Computed values

Formula; Symmetry; Functional; Result
La₈S; P6̄2m; DFT (r2SCAN); ρλ figure of merit along the worst transport axis 56.1 ×10⁻¹⁶ Ω m²
AlAu₄Mg; C2/m; DFT (r2SCAN); ρλ figure of merit along the worst transport axis 12.4 ×10⁻¹⁶ Ω m²
Co₆Ni₅Rh; Cmmm; DFT (r2SCAN); "ρλ figure of merit along the worst transport axis 9.40 ×10⁻¹⁶ Ω m²; transport spin polarization Pt 56 %"
NiScSn₃; Cmmm; DFT (r2SCAN); ρλ figure of merit along the worst transport axis 83.8 ×10⁻¹⁶ Ω m²
Cu₃GaHf₂; Fmmm; DFT (r2SCAN); ρλ figure of merit along the worst transport axis 18.7 ×10⁻¹⁶ Ω m²
Ti2Ge3; Cmce; DFT (r2SCAN); ρλ figure of merit along the worst transport axis 64.5 ×10⁻¹⁶ Ω m²
Pd5SnSe; P4/mmm; DFT (r2SCAN); ρλ figure of merit along the worst transport axis 12.6 ×10⁻¹⁶ Ω m²
AgBaGaIn₂; I4mm; DFT (r2SCAN); ρλ figure of merit along the worst transport axis 21.2 ×10⁻¹⁶ Ω m²
Nb₂Si; Pnma; DFT (r2SCAN); ρλ figure of merit along the worst transport axis 26.2 ×10⁻¹⁶ Ω m²
AuCu₁₄Ga; Amm2; DFT (r2SCAN); ρλ figure of merit along the worst transport axis 10.1 ×10⁻¹⁶ Ω m²
AuCu₁₅Pt₄; P4/mmm; DFT (r2SCAN); ρλ figure of merit along the worst transport axis 11.6 ×10⁻¹⁶ Ω m²
BaPd₅Sb₂; Immm; DFT (r2SCAN); ρλ figure of merit along the worst transport axis 32.2 ×10⁻¹⁶ Ω m²
BaGaPd₂Sn; P4/nmm; DFT (r2SCAN); ρλ figure of merit along the worst transport axis 44.9 ×10⁻¹⁶ Ω m²
BiS₂Se₃Y₆; C2/m; DFT (r2SCAN); ρλ figure of merit along the worst transport axis 34.3 ×10⁻¹⁶ Ω m²
FeMn₃Zr₂; Ama2; DFT (r2SCAN); ρλ figure of merit along the worst transport axis 41.0 ×10⁻¹⁶ Ω m²
AgCrPd₆; P4/mmm; DFT (r2SCAN); ρλ figure of merit along the worst transport axis 13.9 ×10⁻¹⁶ Ω m²
CsOsP₂Rh; I4̄m2; DFT (r2SCAN); ρλ figure of merit along the worst transport axis 265 ×10⁻¹⁶ Ω m²
CuGa₅Zr; P4/mmm; DFT (r2SCAN); ρλ figure of merit along the worst transport axis 13.7 ×10⁻¹⁶ Ω m²
CuPtSi; Pnma; DFT (r2SCAN); ρλ figure of merit along the worst transport axis 21.1 ×10⁻¹⁶ Ω m²
Ni2CrSe4; Imma; DFT (r2SCAN); "ρλ figure of merit along the worst transport axis 35.3 ×10⁻¹⁶ Ω m²; transport spin polarization Pt 32 %"
Co4Ni4Ir; I4/mmm; DFT (r2SCAN); "ρλ figure of merit along the worst transport axis 8.66 ×10⁻¹⁶ Ω m²; transport spin polarization Pt 57 %"
Ca₆NP₂S; P2₁/c; DFT (r2SCAN); "ρλ figure of merit along the worst transport axis 287 ×10⁻¹⁶ Ω m²; transport spin polarization Pt 99 %"
Mn2RhSe4; Cm; DFT (r2SCAN); ρλ figure of merit along the worst transport axis 51.7 ×10⁻¹⁶ Ω m²
ErSiTi; P4/nmm; DFT (r2SCAN); "ρλ figure of merit along the worst transport axis 61.6 ×10⁻¹⁶ Ω m²; transport spin polarization Pt -8 %"
Cl₃La₆OsPt₂; C2/m; r2SCAN+rVV10; ρλ figure of merit along the worst transport axis 96.6 ×10⁻¹⁶ Ω m²
CuP₃Pd₄Sr₂; P4̄m2; DFT (r2SCAN); ρλ figure of merit along the worst transport axis 23.2 ×10⁻¹⁶ Ω m²
Mg4MnNb3N8; R-3m; DFT (r2SCAN); "ρλ figure of merit along the worst transport axis 30.9 ×10⁻¹⁶ Ω m²; transport spin polarization Pt -10 %"
Fe₂NRuZn; P4/mmm; DFT (r2SCAN); ρλ figure of merit along the worst transport axis 28.7 ×10⁻¹⁶ Ω m²
Ca₂N₄NbZr; P2/m; DFT (r2SCAN); ρλ figure of merit along the worst transport axis 21.0 ×10⁻¹⁶ Ω m²
AlIn₅Sr; P4/mmm; DFT (r2SCAN); ρλ figure of merit along the worst transport axis 14.1 ×10⁻¹⁶ Ω m²
Sb₄SeY₅; I4/mmm; r2SCAN+rVV10; ρλ figure of merit along the worst transport axis 47.8 ×10⁻¹⁶ Ω m²
Ti2WAu; P4/mmm; DFT (r2SCAN); ρλ figure of merit along the worst transport axis 12.3 ×10⁻¹⁶ Ω m²